{"formula": "CaLaNS", "sg": "R3m", "xc": "HSE06", "calculated band gap [eV]": 2.90}
{"formula": "K2CsI3", "sg": "P-3m1", "xc": "PBEsol", "hole effective mass m_h* harmonically averaged over directions [m_0]": 1.147, "G_VRH [GPa]": 5.43, "Hill Young's modulus E_H [GPa]": 14.04, "C11 [GPa]": 17.92, "C12 [GPa]": 6.26}
{"formula": "ordered Cd0.25Mg0.25Zn0.5Te", "sg": "I-4", "xc": "r2SCAN-L", "remark": "doubtful: it includes the strain energy of another functional's geometry", "E_f [eV atom⁻¹]": -0.65}
{"formula": "K4H2ClBr", "sg": "P2/m", "xc": "PBEsol", "bulk modulus B [GPa]": 15}